[r²SCAN+rVV10] α-cristobalite SiO₂(101) surface with 4.9 single silanol groups per nm², band of the bend of OH bonded to Si (mixed with the Si-O stretch of OH bonded to Si; motion of the slab's own bonds; the higher in wavenumber of 2 such; 2 modes per cell) at the reacting site after the step O-SiMe3* + AlCl3 → O-AlCl2* + SiMe3Cl (earlier: SiMe3(NMe2) binds at O-H and loses NMe2 as HNMe2), computational cell 1.6 nm² in area (remark: such values missed their lab check in r2SCAN+rVV10; the product may have lower forms): mean harmonic wavenumber weighted by IR intensity = 981 cm^-1
[rev-vdW-DF2] aminated monoclinic HfO2(001), with 3.8 bridging NH2 and 3.8 bridging OH per nm², band of the bend of OH bonded to two Hf (the 2nd highest in wavenumber of 3 such; one mode per cell) at the reacting site after the step N-H* + HfCl4 → N-HfCl3* + HCl, 1.1 nm² cell (remark: such values missed their lab check in r2SCAN+rVV10; the product may have lower forms): harmonic normal-mode frequency = 1213 cm^-1